alpha-quartz GeO2 in P3221 was studied in DFT (PBE), where its cell parameter a equals 5.088 Å, its lattice parameter c equals 5.766 Å, its calculated density equals 4.032 g/cc, its average nearest-neighbor distance equals 1.766 Å and its average distance from Ge to its 4 nearest neighbors equals 1.768 Å. When GeO2 (P3221) is measured, a = 4.982, c = 5.659 Å (hexagonal) and the density is 4.28 g/cm³ (hexagonal quartz-like). A C(N) center (next to 2 Al and 4 Sc) in ordered Sc0.75Al0.25N in Cmmm (25% C) was studied in DFT (PBEsol), where its cell parameter a equals 6.259 Å, its b equals 8.993 Å, its lattice parameter c equals 3.090 Å, its average distance from the impurity site to the 6 nearest atoms equals 2.237 Å and its per-atom volume change ΔV/V0 equals 3.205 %.